Calculated properties

## t-ZrO$_2$ (100) slab in vacuum (P42/nmc, 8 cation layers), hkl in the 3.6 × 3.6 × 5.2 Å cell setting, 2 H$_2$O/37 Å² adsorbed on each face
r2SCAN+rVV10 results
remark: this method missed its lab check
surface energy σ (mean of both faces, relative to the crystal and free H2O at 0 K): 0.31 J/m2

## m-Hf$_{0.5}$Zr$_{0.5}$O$_2$ (011) slab in vacuum (P21/c, 8 cation layers), alternating Hf and Zr planes, 2×1 supercell, clean surfaces
one-shot HSE06 on r2SCAN+rVV10 orbitals and geometries results
remark: not checked against measurements
surface energy σ (mean of both faces): 1.55 J/m2
excess energy over the monoclinic bulk crystal (space group P21/c): 453.6 meV per cation